Computed values

Crystal  Space group  Functional  Remark  Calculated energy gap [eV]
cubic GeAs4Se8  F-43m  r2SCAN+rVV10  -  0.6
orthorhombic Th2BeB10  Pbam  DFT-r2SCAN  -  0.0
Li4Sr3Si2N6  C2/m  DFT-HSE06  -  3.2
pyrite-type MgTe2  -  DFT-HSE06  -  1.8
monoclinic BiGeSe  C2/m  DFT-HSE06  -  0.2
monoclinic Ca2Hf3O8  C2/m  DFT-HSE06  -  5.8
trigonal Na6OTe2  P-3m1  r2SCAN+rVV10  -  2.0
K2NaCl3  P-3m1  TASK  -  8.7
tetragonal MgCdTe2  P-4m2  r2SCAN+rVV10  -  2.0
orthorhombic CsDy2Cu3S5  Cmcm  r2SCAN+rVV10  4f levels left out  1.7
tetragonal Sr4BiAsO  I4mm  DFT-HSE06  -  1.7
cubic Cs2LiSbCl6  Fm-3m  DFT-HSE06  -  3.8
tetragonal AgIn3P2Te2  P-4m2  r2SCAN+rVV10  -  0.3
CuInSiS4  I-4  DFT-HSE06  -  2.7
orthorhombic RaBiO2I  Cmcm  DFT-HSE06  -  3.9
trigonal ZrCu2P2  P-3m1  DFT-PBEsol  -  0.0